DFT results

AM05 run on La₃OSn (space group #221) finished: cell volume per atom = 24.9 Å3/atom
LDA run on BrFOSn₂ (space group #67) finished: cell volume per atom = 19.2 Å3/atom